Calculated properties

formula  symmetry  case  method  average volume per atom [A^3/atom]
Sr2Cr2O5  Pmmm  spins alternating (001) planes  PBEsol  12.2